Compound  Symmetry  Theory  Result
CdSnIBr3  Cm  rev-vdW-DF2  density ρ 4.974 g/cc; mean nearest-neighbor separation 2.869 angstrom; lattice parameter along the a axis 13.11 angstrom; lattice parameter b 4.187 angstrom; c-axis lattice parameter 7.402 angstrom; conventional-cell β 100.8 °
Ge4TeS3  Pm-3m  DFT-PBEsol  density ρ 5.106 g/cc; mean nearest-neighbor separation 2.755 angstrom; lattice parameter along the a axis 5.510 angstrom; S–neighbour distance averaged over the 6 closest atoms 2.755 angstrom; Te–neighbour distance averaged over the 6 closest atoms 2.755 angstrom
SnSiO4  P21/c  DFT-PBEsol  density ρ 5.923 g/cc; mean nearest-neighbor separation 1.822 angstrom; lattice parameter along the a axis 5.278 angstrom; lattice parameter b 4.551 angstrom; c-axis lattice parameter 5.288 angstrom; conventional-cell β 111.5 °
MgSn4Se3Te2  Cm  DFT-PBE  density ρ 5.688 g/cc; mean nearest-neighbor separation 2.893 angstrom; lattice parameter along the a axis 13.67 angstrom; lattice parameter b 6.193 angstrom; c-axis lattice parameter 9.652 angstrom; conventional-cell β 134.9 °
V6As5P  P-62m  DFT-PBEsol  density ρ 6.811 g/cc; mean nearest-neighbor separation 2.425 angstrom; lattice parameter along the a axis 5.560 angstrom; c-axis lattice parameter 6.478 angstrom; P–neighbour distance averaged over the 6 closest atoms 2.394 angstrom; As–neighbour distance averaged over the 6 closest atoms 2.476 angstrom
Si3GeN4O2  P1  DFT-PBE  density ρ 3.216 g/cc; mean nearest-neighbor separation 1.692 angstrom; lattice parameter along the a axis 4.962 angstrom; lattice parameter b 5.332 angstrom; c-axis lattice parameter 5.344 angstrom; Si–neighbour distance averaged over the 4 closest atoms 1.715 angstrom
Sr3Ca5  I4/mmm  DFT-PBE  density ρ 2.059 g/cc; mean nearest-neighbor separation 4.036 angstrom; lattice parameter along the a axis 8.111 angstrom; c-axis lattice parameter 11.36 angstrom; Sr–neighbour distance averaged over the 12 closest atoms 4.042 angstrom; Ca–neighbour distance averaged over the 12 closest atoms 4.042 angstrom
Cs2Rb3KBr6  Cmmm  DFT-PBE  density ρ 3.766 g/cc; mean nearest-neighbor separation 3.627 angstrom; lattice parameter along the a axis 6.007 angstrom; lattice parameter b 18.00 angstrom; c-axis lattice parameter 8.491 angstrom; Cs–neighbour distance averaged over the 8 closest atoms 3.715 angstrom
TiVNb2O8  Immm  DFT-PBEsol  density ρ 5.236 g/cc; mean nearest-neighbor separation 1.976 angstrom; lattice parameter along the a axis 5.926 angstrom; lattice parameter b 6.596 angstrom; c-axis lattice parameter 6.696 angstrom; V–neighbour distance averaged over the 6 closest atoms 1.980 angstrom
CsRbAgBiBr6  P4mm  DFT-PBEsol  density ρ 4.705 g/cc; mean nearest-neighbor separation 2.963 angstrom; lattice parameter along the a axis 5.600 angstrom; c-axis lattice parameter 11.42 angstrom; Cs–neighbour distance averaged over the 17 closest atoms 4.149 angstrom; Rb–neighbour distance averaged over the 17 closest atoms 4.195 angstrom
BiInS3  Cm  r2SCAN+D3(BJ)  density ρ 5.710 g/cc; mean nearest-neighbor separation 2.582 angstrom; lattice parameter along the a axis 13.66 angstrom; lattice parameter b 3.709 angstrom; c-axis lattice parameter 9.645 angstrom; conventional-cell β 91.40 °
Hf3ZrTe3S2Se3  Cm  r2SCAN+D3(BJ)  density ρ 6.736 g/cc; mean nearest-neighbor separation 2.656 angstrom; lattice parameter along the a axis 26.34 angstrom; lattice parameter b 3.807 angstrom; c-axis lattice parameter 6.572 angstrom; conventional-cell β 101.3 °